Computed values

We ran PBEsol (partly with r2SCAN force constants) + T-matrix and Boltzmann transport on Cr replacing C in zinc-blende silicon carbide (charge +1, 3 unpaired electrons, Cr relaxed off the site, like an interstitial beside a vacancy, no free-carrier scattering, 1e20 defects/cm³) (remark: the same calculation in r2SCAN missed its lab check on dopants that give free carriers; leaves out scattering by the defect's spin or reorientation; may not be converged in the phonon mesh) and found that its lattice thermal conductivity κL at 300 K in the mass-only approximation for defect scattering is 270 W/m-K.